Formula  Space group  Case  Theory  Remark  Result
β-Ag₂Te  -  -  GGA-PBE  -  smallest first-neighbour distance of silver 2.868 Å; maximum first-shell bond length around silver 3.188 Å
Fe2SSe  P-6m2  at 4 GPa  LDA  -  V/N 12.2 A^3/atom
ZnTe  P6222  -  Stillinger-Weber (force field)  doubtful: it relaxed to a cell whose proportions differ from the given one's by over 8%  lowest zone-center optical phonon frequency (negative if imaginary) 58.44 cm⁻¹
GaI₃O₉  P6₃, no. 173  -  PW91  doubtful: it includes the strain energy of another functional's geometry  E_f -0.55 eV atom⁻¹